DFT results

Within HSEsol, a Ga_Pt center in Fe4Pt (#87) (1 out of 5) is found to have an electronic density of states near the Fermi level (within about 0.4 eV) of 0.312 states/eV per atom, a DOS spin polarization near EF of -31.49 %, a total spin magnetic moment of the cell of 61.19 μB and a maximum local spin moment of 3.162 μB.
Ag2RhI6 (R-3) was studied in r²SCAN+SOC, where its electronic density of states near the Fermi level (within about 0.4 eV) equals 0.693 states/eV per atom.
Zr4SnSe5Te5 (#156) was studied in LDA, where its electronic density of states near the Fermi level (within about 0.4 eV) equals 0.302 states/eV per atom.
Within r²SCAN+rVV10+SOC, δ-Pd2Al3 (P-3m1) is found to have an electronic density of states near the Fermi level (within about 0.4 eV) of 0.219 states/eV per atom.